Q: What does PET-OMat-S+D3(BJ) (machine-learned potential) give for Na2Se3 (sodium selenide) (Cmc2_1)?
A: The highest zone-centre vibration of the computed cell is 236.6 cm⁻¹.

Q: What does MACE-MPA-0 (machine-learned potential) give for Ba2SrZr2SnO9 (P3m1)?
A: The highest zone-centre vibration of the computed cell is 744.0 cm⁻¹ and the energy of mixing from Ba2SrZr3O9 and Ba2SrSn3O9 in the P-3m1 structure is -13.10 meV/atom.

Q: What does SevenNet-0 (machine-learned potential) give for Ni3IrGe2Si2 (I4mm)?
A: The highest zone-centre vibration of the computed cell is 295.7 cm⁻¹.

Q: What does PET-OMAD-S (machine-learned potential) give for ZrGeSi4N8 (Pm)?
A: The highest zone-centre vibration of the computed cell is 1052 cm⁻¹.

Task: estimate the PET-OMAD-S (machine-learned potential) result for MgZn3Ge4Te12 (Pm).
Answer: highest zone-centre vibration of the computed cell 257.5 cm⁻¹

Task: estimate the GGA-PBEsol result for SiGe5C6 (P31m).
Answer: highest zone-centre vibration of the computed cell 785.9 cm⁻¹, energy of mixing from SiC and GeC in the P63mc structure 1.437 meV/atom, hole mass (harmonic mean over directions) 0.505 m_e, shear modulus (Hill average) 158.9 GPa, Young's modulus (Hill average) 373.8 GPa and Poisson's ratio (Hill average) 0.176

Q: What does MACE-MPA-0 (machine-learned potential) give for NaKHCl (I-4m2)?
A: The highest zone-centre vibration of the computed cell is 883.3 cm⁻¹.

Task: estimate the GGA-PBEsol result for Ca4In4SbAs3 (R3m).
Answer: highest zone-centre vibration of the computed cell 209.9 cm⁻¹ and energy of mixing from CaInSb and CaInAs in the R3m structure 7.953 meV/atom

Task: estimate the GGA-PBEsol result for Sc2InGa2N5 (scandium indium gallium nitride) (Imm2).
Answer: highest zone-centre vibration of the computed cell 628.2 cm⁻¹

Q: What does PET-MAD-S 1.6 (machine-learned potential) give for ordered Sn0.75Si1.25C (Pm)?
A: The highest zone-centre vibration of the computed cell is 1171 cm⁻¹.

Task: estimate the PET-OMat-S (machine-learned potential) result for AlGa3Sb4 (P-43m).
Answer: highest zone-centre vibration of the computed cell 303.6 cm⁻¹ and energy of mixing from GaSb and AlSb in the F-43m structure 1.262 meV/atom

Q: What does r²SCAN+rVV10 give for Te2Se (C2)?
A: The highest zone-centre vibration of the computed cell is 183.6 cm⁻¹ and the energy of mixing from Te and Se in the P3121 structure is -18.73 meV/atom.